Calculated properties

HBr on the fully Ge–H terminated Ge(111) surface, coverage 0.80 per nm², intact / r2SCAN+rVV10 (remark: not checked against measurements) / adsorption energy, defined as E(adsorbate/surface) − E(surface) − E(free adsorbate) -0.14 eV
3C-SiC (F-43m), Cu on C's site, charge +2, 1 unpaired electron, no free-carrier scattering, 1e20 defects/cm³ / r2SCAN + T-matrix and Boltzmann transport (remark: this method missed its lab check on dopants that give free carriers; the defect's scattering is probably a little low; leaves out scattering by the defect's spin or reorientation; may not be converged in the phonon mesh; rough, as its electronic state depends on the k-points) / phonon heat conductivity at a temperature of 200 K 173 W m⁻¹ K⁻¹ / phonon heat conductivity at a temperature of 400 K 122 W m⁻¹ K⁻¹ / phonon heat conductivity at a temperature of 600 K 94.9 W m⁻¹ K⁻¹
normal Ge–Ge bond in the vicinity of the Ge(001)-GeO₂ interface (model no. 2), 0.0 Å into the Ge from interface 1, total charge 0, reaction: Ge-Ge + H2O → Ge-OH + H-Ge / HISS + transition-state theory with a kT/h prefactor (remark: one path at one site in one model; the bonds that change differ from those named; not checked against measurements) / log10 of the ZPE-corrected forward rate constant in s⁻¹ at 125 °C -10.5 / log10 of the ZPE-corrected forward rate constant in s⁻¹ at 400 °C -0.7 / log10 of the ZPE-corrected reverse rate constant in s⁻¹ at 125 °C -2.2 / log10 of the ZPE-corrected reverse rate constant in s⁻¹ at 400 °C 4.2
cubic diindium trioxide, Re dopant on an In site (Re(In)), on the In site with 6 O neighbours at a mean 2.19 Å, net spin 0 μB at charge +4 and 1 μB at charge +3 / HSE06 hybrid DFT (remark: such values missed their lab check) / relaxation energy in charge state +4, from the equilibrium geometry of charge state +3 0.79 eV / SHR in charge state +4, from the geometry of charge state +3 17 / 1D effective phonon energy ħΩ, charge +4, +4/+3 CCD 40 meV / relaxation energy in charge state +3, from the equilibrium geometry of charge state +4 0.81 eV / SHR in charge state +3, from the geometry of charge state +4 18 / 1D effective phonon energy ħΩ, charge +3, +4/+3 CCD 40 meV